Simulation summary

Compound	Space group	Theory	Reflectivity for light of wavelength 450 nm [%]	Reflectivity for light of wavelength 550 nm [%]	Reflectivity for light of wavelength 633 nm [%]	Reflectivity for light of wavelength 650 nm [%]
tetragonal MgSc	P4/nmm	DFT (r2SCAN)	54	62	59	59
BaCa2LaIn4	R-3m	DFT (r2SCAN)	64	63	63	62
monoclinic AlGaTi4	C2/m	DFT (r2SCAN)	54	55	54	54
tetragonal Cu2Pt2Y	I4/mmm	DFT (r2SCAN)	50	51	56	57
tetragonal CaNbPd6	P4/mmm	DFT (r2SCAN)	54	60	63	63
tetragonal Co2ScTi2	P4/mbm	DFT (r2SCAN)	56	53	52	52
tetragonal MgSc2	I4/mmm	DFT (r2SCAN)	56	60	57	56
orthorhombic CZnZr3	Cmcm	DFT (r2SCAN)	36	44	50	52